DFT results

## Cs4Pb4Br11Cl (space group Pm, no. 6)
r2SCAN0 results
remark: doubtful: it includes the strain energy of another functional's geometry
CsPbBr3–CsPbCl3 mixing energy (Pnma endmembers as reference): 1.966 meV/atom